Calculated properties

NbMo4 [I4/m], (110) surface, 15.0 Å film by DFT-r2SCAN -> γ_surf 3.29 J/m²